Simulation summary

| crystal | case | method | remark | result |
|---|---|---|---|---|
| dissociation of adsorbed CH3CH2CH into adsorbed CH3CH2C and an adsorbed H atom on Ni-terminated δ-Ni2Si(100) (axes b < a < c) | - | harmonic transition-state theory on r²SCAN+rVV10//rev-vdW-DF2 | the same calculation in rev-vdW-DF2 missed its lab check on barriers | log10(kf/s⁻¹) at 200 °C 7.3; log10(kf/s⁻¹) at 300 °C 8.3; log10(kf/s⁻¹) at 400 °C 9.0; lg(k_rev/s⁻¹) at 300 °C, site-normalised, unit coverages 7.7 |
| silyl-transfer reaction SiBr4 + Si2H6 → SiH3SiBr3 + SiH3Br in the gas phase | - | ωB97X-D3(BJ) | - | d(Si-Br) for the reacting bond of reactant 1 2.18 Å; Si–Br Mayer bond order in the first reactant (reacting bond) 1.26; first reactant's Hirshfeld charge on silicon 0.25 e; length of the Si-Si bond of the second reactant that undergoes reaction 2.33 Å; Mayer bond index of the reacting Si–Si bond of the second reactant 0.95; partial atomic charge (Hirshfeld) on the reacting silicon of the second reactant 0.2 e |
| a-Si3N4 with 4.3 NH2/nm² and 4.3 NH/nm² | tetrakis(dimethylamido)hafnium adsorbed on a full inhibitor layer of 2,2,6,6-tetramethyl-3,5-heptanedione (enol) (bound by Hthd + NH2* → C11H19O2* + NH3; 1.7 per nm²), 1.16 nm² periodic slab model | r²SCAN+rVV10 | not checked against measurements; one patch of a glass that a learned potential made; the slab has a lower form | energy of molecular adsorption, with negative values meaning bound -0.69 eV |
| OH⁻ formation from gaseous WCl(OH) by electron-induced ion-pair dissociation, leaving WCl⁺ | - | r²SCAN-D4//ωB97X-D3(BJ) | not checked against measurements; a ground state's spin is unsure | thermochemical threshold at 0 K 11.01 eV |